Formula	Space group	Case	Functional	Remark	Result
Zn2SnTe4	P-42m	-	HISS+SOC	-	electron effective mass 0.14 m_e
BaMnAs	P4/nmm	-	SevenNet-0 (machine-learned potential)	doubtful: it relaxed to a cell whose proportions differ from the given one's by over 8%	volume 31 Å³/atom
NaC2N2Br	C2/m, no. 12	-	GGA-PBEsol	doubtful	hole mass (harmonic mean over directions) 1.554 m_e
SrYScTe4	P2/m, no. 10	+0.8% (001) biaxial strain	HSE	without LO-TO splitting	highest zone-center phonon 227 cm-1
MgZn2Se3	P3m1	-	PET-MAD-S 1.6 (machine-learned potential)	-	elastic constant C44 20.38 GPa; Poisson's ratio (Hill average) 0.306; longitudinal speed of sound in a polycrystal 4.402 km/s; transverse speed of sound in a polycrystal 2.325 km/s; elastic Debye temperature 268.7 K
Ca2OPo	P4/nmm	-	GGA-PBEsol	-	static dielectric constant 15
Al2Ga2As3Sb	Amm2	-	HSE	-	electron effective mass 0.12 m_e
TaPd6Sn	P4/mmm, no. 123	-	HSE	-	computed band gap 0.0 eV
ordered Mg0.2Hg0.8Se	I-4, no. 82	-	r²SCAN	-	lowest optical phonon at the zone centre (negative if imaginary) 20.55 cm⁻¹
ordered Ba0.5Sr0.5Cl2	R-3m, no. 166	-	rev-vdW-DF2	-	hole mass (harmonic mean over directions) 1.228 m_e; shear modulus (Hill average) 12.82 GPa; Young's modulus (Hill average) 34.18 GPa; elastic constant C11 49.53 GPa; elastic constant C12 25.13 GPa; elastic constant C13 27.61 GPa
InGa3P2As2	R3m, no. 160	+1.12% [0001]/[1-100] shear strain	GGA-PBEsol	-	lowest optical phonon at the zone centre (negative if imaginary) 40.20 cm⁻¹
Be8SeO7	P3m1, no. 156	-	PET-OMAD-S (machine-learned potential)	-	mean lattice thermal conductivity at 300 K 17.22 W/(m K); lattice thermal conductivity across the c axis at 300 K 15.89 W/(m K); lattice thermal conductivity along the c axis at 300 K 19.87 W/(m K); mean lattice thermal conductivity at 300 K with a single isotope of each element 17.87 W/(m K)
D019 WCo3	P63/mmc, no. 194	-3% strain applied along the [0001] axis	BEEF-vdW	-	density of states within about 0.2 eV of the Fermi level 0.605 states/eV per atom; spin polarisation near the Fermi level -33.10 %; largest spin moment on one atom 0.384 μB; energy relative to the unstrained cell 16.01 meV/atom; uniaxial stress, positive in tension -14.40 GPa
PbFe2I6	C2/m, no. 12	-	PBEsol0	-	magnetic moment 0.9 μB/atom
Mg3HgS2Se2	R3m	-	r²SCAN+D3(BJ)	-	volume 25 Å³/atom
WV2C2	R-3m, no. 166	-	SevenNet-l3i5 (machine-learned potential)	-	lowest optical phonon at the zone centre (negative if imaginary) 64.86 cm⁻¹